DFT results

We ran r2SCAN with a full core hole on an O atom (neighbours Ga at 1.87 Å (which has 4 O), Ga at 1.92 Å (4 O), In at 2.11 Å (5 O); 2.56 Å from the defect) at an O vacancy (charge +2; the missing O was bonded to 2 In and 2 Ga; nearest metals Ga at 2.2 Å, In at 2.3 Å, Ga at 2.3 Å, In at 2.7 Å and Zn at 3.0 Å) in InGaZnO4 in the amorphous phase (smeared by 1 eV, energy axis anchored to the peak position measured for ZnO) (remark: such values missed their lab check; a learned potential made the glass; includes a lasting rearrangement of the glass) and found that its rising-edge energy at 0.25 Mb in the O K-edge absorption spectrum is 531.84 eV, its spectral centroid Ec of the oxygen K-edge absorption in the range 528 to 548 eV is 538.76 eV, its E_peak (O K-edge XAS, peak 1 of 4) is 533.5 eV, its O K-edge absorption peak energy (2nd of 4 peaks) is 538.1 eV, its position of the 3rd of 4 oxygen K-edge X-ray absorption peaks is 542.9 eV and its energy position of peak 4 of 4 in the O K-edge X-ray absorption near-edge structure is 545.9 eV.
We ran LAK with a full core hole on r2SCAN geometries on an O atom (neighbours Zn at 2.05 Å (which has 4 O), In at 2.15 Å (6 O), In at 2.21 Å (5 O), In at 2.27 Å (6 O); 2.4 Å from the defect) at an O vacancy (charge +2; the missing O was bonded to 4 In; nearest metals In at 2.2 Å, In at 2.4 Å, In at 2.4 Å, In at 2.4 Å and Zn at 3.6 Å) in amorphous phase of In-Ga-Zn-O with 5:1:3 cation stoichiometry (smeared by 1 eV, energy axis anchored to the peak position measured for ZnO) (remark: such values missed their lab check; a learned potential made the glass) and found that its rising-edge energy at 0.25 Mb in the O K-edge absorption spectrum is 531.72 eV, its spectral centroid Ec of the oxygen K-edge absorption in the range 528 to 548 eV is 537.86 eV, its E_peak (O K-edge XAS, peak 1 of 3) is 533.5 eV, its O K-edge absorption peak energy (2nd of 3 peaks) is 537.7 eV and its position of the 3rd of 3 oxygen K-edge X-ray absorption peaks is 546.6 eV.